Computed values

wurtzite-type Al0.67Sc0.33N(0001) capacitor with Ti-terminated TiN(111) electrodes at zero bias, d = 8 cation planes, chain-ordered alloy, rock-salt TiN strained to the film, ideal abrupt interfaces, one domain, Pt for the metal of the first electrode plane at the top interface, polarized toward the top interface; r2SCAN+rVV10 (remark: the same calculation in HSE06 missed its lab check; the electrode is strained by up to 5.6%; an electrode reconstructed); n-type Schottky barrier with polarisation pointing away from the interface: 0.69 eV; EC − EF at the interface that the polarisation points towards: 2.33 eV; hole injection barrier at the electrode from which the polarization points away: 2.68 eV; p-type SBH (polarization into the interface): 1.04 eV